Simulation summary

Compound  Case  Functional  Remark  Quadrupole coupling C_Q of ¹⁷O [MHz]
low-density amorphous structure of InGaZnO4 at 5.53 grams per cubic centimetre  O atom (bonded to 2 In and 2 Zn at 1.96 to 2.15 Å), defect-free, quenched sample 6  LAK on r2SCAN geometries  such values missed their lab check; a learned potential made the glass; the sign means little, as η is near 1  -2.35